First-principles data

Crystal & Space group & Functional & Mean effective mass m* of the heavier charge carrier [mₑ] \\
\hline
HgCdAsBr & Pmma & r²SCAN+rVV10 & 0.51 \\
HgCd$_3$As$_2$Br$_2$ & P2/m & r²SCAN+rVV10 & 0.43 \\